First-principles data

| crystal | space group | system | functional | calculated E_gap [eV] |
|---|---|---|---|---|
| Ga₂S₂Se | Imm2 | - | DFT-HSE06 | 1.70 |
| Ba₃LaC₄ | I4/mmm | in the unit cell of Ba₃LaO₄ | HSE12s+SOC | 0.00 |